DFT results

Calculations on O2 on a clean Rh monolayer on Ir(111) with the mean of r2SCAN and BEEF-vdW (remark: may be unconverged) yield a work function before O2 arrives of 5.17 eV.

Calculations on O2 on Re(0001) with 1/4 ML O* with the mean of r2SCAN and BEEF-vdW (remark: may be unconverged) yield a work function before O2 arrives of 5.23 eV.